Task: estimate the r2SCAN result for SrCo2Al9 (space group P6/mmm).
Answer: mean energy of a set of vacancies 2.01 eV

Task: estimate the PBEsol result for fcc copper.
Answer: mean energy of a set of vacancies 1.26 eV

Q: What does r2SCAN give for monoclinic hafnium iron silicide Hf2FeSi2 (space group C2/m, monoclinic)?
A: The mean energy of a set of vacancies is 2.21 eV.

Task: estimate the r2SCAN result for DyAl2 (space group Fd-3m).
Answer: mean energy of a set of vacancies 1.79 eV